First-principles data

We ran r2SCAN+rVV10 on GeK₂O₈P₂ (P3̄, #147) and found that its E_f is -2.36 eV per atom. We ran HSE06 hybrid DFT on CrO₁₂Sc₇ (C2/c, #15) and found that its E_f is -3.56 eV per atom. When Al5Cr2V5O18 (P-1) is calculated with r2SCANh, the E_f is -2.97 eV per atom. We ran r2SCAN meta-GGA on BaGd₂NiO₅ (Immm, #71) and found that its E_f is -2.99 eV per atom.